crystal; system; theory; remark; adsorption energy penalty vs. the clean surface (positive = weaker binding) [eV]
SiHCl2 adsorbed on silicon-terminated CoSi2(111) with a precoverage of 3.4 ethylcyclopentadienyl per nm²; periodic surface cell of 1.49 square nanometres; RPBE//rev-vdW-DF2; "the same calculation in rev-vdW-DF2 missed its lab check on clean surfaces; the layer has a lower arrangement that the search missed; the clean surface's cell may differ in width"; 0.78